First-principles data

Compound & System & Functional & Remark & C44 [GPa] & C55 [GPa] & C66 [GPa] \\
\hline
Ca-doped polar orthorhombic HfO₂ (Pca2₁) with Ca on 3.12% of cation sites and charge-compensating vacancies on 1.56% of O sites & (111) film, +2% biaxial strain, Hf₃₁CaO₆₃ SQS cell, single domain, axis 1 = long axis, axis 3 ∥ P (fluorite reference) & r2SCAN meta-GGA & not checked against measurements & 82 & 61 & 103 \\
polar o-phase of HfO₂ (Pca2₁) & (001) film, -2% biaxial strain, single domain, axis 1 = long axis, axis 3 ∥ P (fluorite reference) & r2SCAN meta-GGA & not checked against measurements & 102 & 108 & 158 \\